{"compound": "Y4AgZn", "space_group": "P4/mmm", "method": "rev-vdW-DF2", "N(E) within ~0.2 eV of E_F [states/eV per atom]": 1.396}
{"compound": "Cs2BrClF2", "space_group": "I4mm", "system": "neutral Cl-site vacancy (V_Cl), 30-atom supercell, referenced to the pure elements", "method": "AM05", "remark": "doubtful: it includes the strain energy of another functional's geometry", "defect formation energy [eV]": 1.33}
{"compound": "Na2TlBiI6", "space_group": "R3", "system": "neutral H interstitial defect (H_i), 30-atom host supercell", "method": "HSE06", "remark": "doubtful", "calculated largest energy gap near the Fermi level [eV]": 1.358}
{"compound": "Ti3FeN", "space_group": "Cmcm", "system": "(110) surface, 11.4 Å film", "method": "r²SCAN", "surface energy [J/m2]": 2.48}
{"compound": "PtGeS2Se", "space_group": "C2/m", "system": "neutral S on the Ge site (S_Ge), 30-atom supercell, referenced to the pure elements", "method": "PET-OMat-S (machine-learned potential)", "remark": "doubtful: it includes the strain energy of another functional's geometry", "defect formation energy [eV]": 2.73}
{"compound": "La7Ir2Te2", "space_group": "Imm2", "method": "r²SCAN", "unit cell dimension a [Å]": 4.123, "unit-cell parameter b [Å]": 16.72, "cell parameter along the c axis [Å]": 10.04}
{"compound": "CoFCl", "space_group": "P2_1/m", "system": "2D form, number of layers: 2", "method": "rVV10", "electron effective mass [mₑ]": 3.96}
{"compound": "Sc3FeIn3Ge2(10-10) slab", "space_group": "P-62m", "system": "film thickness 18.3 Å", "method": "LDA", "N(E) within ~0.2 eV of E_F [states/eV per atom]": 0.612}
{"compound": "Sb2Te3Se2", "space_group": "Cm", "method": "rev-vdW-DF2", "remark": "doubtful: the cell and its end members may not have kept one structure", "energy of mixing ΔE_mix (reference states: Sb2Te5 and Sb2Se5, both in space group C2/m) [meV atom⁻¹]": 19.55}
{"compound": "RbNa2Au3Bi2", "space_group": "R-3m", "method": "vdW-DF", "calculated largest energy gap near the Fermi level [eV]": 0.268, "calculated HOMO-LUMO energy gap ΔE_HL [eV]": 0.268}
{"compound": "Y2SnN", "space_group": "P6_3/mmc", "method": "HSE06", "calculated bandgap [eV]": 0.00}
{"compound": "Cs2TaBr2Cl2I2", "space_group": "Fmmm", "method": "HSE06", "remark": "doubtful: a missing or small moment may come from starting with too little spin, or none", "N(E) within ~0.4 eV of E_F [states/eV per atom]": 0.327}
{"compound": "BaSiGe", "space_group": "Amm2", "method": "PET-OMAD-S (machine-learned potential)", "energy of mixing ΔE_mix (reference states: BaSi2 and BaGe2, both in space group P6/mmm) [meV atom⁻¹]": 20.00}
{"compound": "Y2MnAsO8(100) slab", "space_group": "I-4m2", "system": "film thickness 10.6 Å", "method": "PBEsol", "valence band maximum below the vacuum level [eV]": 5.72}
{"compound": "AuAlS2", "space_group": "R-3m", "system": "neutral Ar interstitial defect (Ar_i), 64-atom supercell, referenced to the pure elements", "method": "MS1", "remark": "doubtful: it includes the strain energy of another functional's geometry", "defect formation energy [eV]": 2.96}
{"compound": "Al3GaP2Sb2", "space_group": "Pm", "method": "PBEsol", "v_L (polycrystal) [km s⁻¹]": 5.333, "polycrystalline transverse sound velocity [km s⁻¹]": 2.961, "Debye temperature (elastic) [K]": 338.7}